First-principles data

tetragonal CoPt3 (I4/mmm, tetragonal)
functional: r2SCAN
density of states within about 0.2 eV of the Fermi energy: 1.011 states/eV per atom
average band velocity magnitude at E_F: 3.210 10⁵ m/s
spin polarisation near the Fermi level: -30.39 %
max. atomic spin moment m_s: 2.207 μB
measured: CoPt3 (Cu3Au type, Pm-3m): ordered moment = 1.64 μB (for Co, atomically ordered)

trigonal Rh3NiAl6(11-20) surface (P3m1, trigonal), t_film = 8.2 Å
functional: WC
remark: doubtful
density of states within about 0.2 eV of the Fermi energy: 0.537 states/eV per atom

CaAg4P2 (P42/mnm), (001) surface, 10.2 Å film
functional: optB88-vdW
density of states within about 0.2 eV of the Fermi energy: 0.178 states/eV per atom

hexagonal La2Ni2GeSi (P-6m2, hexagonal)
functional: HSE06
density of states within about 0.2 eV of the Fermi energy: 0.582 states/eV per atom

CoSn2, slab model of the (100) surface, around 13 angstroms thick, outermost tin swapped out for scandium
functional: HSE12s
density of states within about 0.2 eV of the Fermi energy: 0.444 states/eV per atom

tetragonal CaRuCoSi2(100) surface (I-4m2, tetragonal), t_film = 10.0 Å
functional: WC
density of states within about 0.2 eV of the Fermi energy: 0.645 states/eV per atom

tetragonal CoNiCuAl3 (P4mm, tetragonal)
functional: SOGGA
density of states within about 0.2 eV of the Fermi energy: 0.327 states/eV per atom
spin polarisation near the Fermi level: 17.27 %
max. atomic spin moment m_s: 0.390 μB

Heusler Rh2CuSn (Fm-3m), (110) surface, 8.7 Å film
functional: v2-sregTM
density of states within about 0.2 eV of the Fermi energy: 0.727 states/eV per atom

tetragonal BaPt4Si4(100) surface (I4/m, tetragonal), t_film = 8.4 Å
functional: r2SCAN
density of states within about 0.2 eV of the Fermi energy: 0.307 states/eV per atom

monoclinic BaPt2AsSb(010) surface (P21/m, monoclinic), t_film = 9.3 Å
functional: WC
density of states within about 0.2 eV of the Fermi energy: 0.474 states/eV per atom

monoclinic Ir3Zn7(110) surface (C2/m, monoclinic), t_film = 14.7 Å
functional: r²SCAN+SOC
density of states within about 0.2 eV of the Fermi energy: 0.314 states/eV per atom

cubic BaNiSn(001) surface (P213, cubic), t_film = 10.3 Å
functional: MGGAC
density of states within about 0.2 eV of the Fermi energy: 0.529 states/eV per atom

orthorhombic V3Ru(001) surface (Cmcm, orthorhombic), t_film = 10.4 Å
functional: vdW-DF3-opt1
density of states within about 0.2 eV of the Fermi energy: 0.991 states/eV per atom

Sc2Pd2Ge3 (Cmcm), (110) surface, 7.8 Å film
functional: HSE06
density of states within about 0.2 eV of the Fermi energy: 0.431 states/eV per atom

Ir5Pt (P4/mmm)
functional: PBEsol
density of states within about 0.2 eV of the Fermi energy: 1.002 states/eV per atom

hexagonal Pd3Ni(0001) surface (P63/mmc, hexagonal), t_film = 4.4 Å
functional: r2SCAN
remark: doubtful: the cells may be in different spin or electronic states, so their differences needn't come from the stated change
density of states within about 0.2 eV of the Fermi energy: 0.815 states/eV per atom
spin polarisation near the Fermi level: -54.49 %